formula, system, method, remark, Arrhenius E_des for intact molecular desorption at 250 °C [eV], log10(k_des/s⁻¹) for molecular desorption at 150 °C, log10(k_des/s⁻¹) for molecular desorption at 250 °C
amorphous SiO2 with 4.1 OH/nm², "(1-ethyl-1,4-cyclohexadiene)(ethylbenzene)ruthenium adsorbed on a full inhibitor layer of acetic acid (bound by AcOH + OH* → C2H3O2* + H2O; 3.4 per nm²), less one molecule per cell,, 1.45 nm² surface unit cell", transition-state theory on rev-vdW-DF2//r2SCAN+rVV10, not checked against measurements; crowded by its periodic images; one patch of a glass that a learned potential made; the slab has a lower form; with estimated vibrations, 0.63, 11.5, 13.0